Simulation summary

Task: estimate the HSE06+D3(BJ) result for InGaAl4Te6 in Cm.
Answer: orientationally averaged effective hole mass (harmonic average) 0.529 m0, Hill shear modulus 16.02 GPa, Young's modulus (Voigt–Reuss–Hill average) 40.31 GPa, highest zone-center phonon frequency of the computed cell 433.9 cm⁻¹, alloy formation enthalpy from the C2/m parent compounds GaAl2Te3 and InAl2Te3 3.256 meV per atom and Poisson's ratio ν_H in the Hill approximation 0.258

Task: estimate the DFT (LDA) result for MgZnAsI in R-3m, no. 166.
Answer: orientationally averaged effective hole mass (harmonic average) 0.221 m0

Task: estimate the DFT-r2SCAN result for Mg2ZrPt3 in P4/mmm, no. 123 (on the lattice of Mg2TaPt3).
Answer: out-of-plane (c-axis) ρλ product 12.37 10⁻¹⁶ Ω m²

Task: estimate the DFT-HSE06 result for TaIrRhAl in R3m.
Answer: formation energy from the elements -0.85 eV/atom